1. Be₂PtMn [#123]: DFT (r2SCAN) net magnetic moment μ 0.00 μB/atom
2. WNbKO₆ [#31]: DFT (r2SCAN) crystallographic density D_x 5.56 g/cc, E_hull (compound itself excluded from the hull) 37 meV per atom, cohesive energy of the solid 6.15 eV atom⁻¹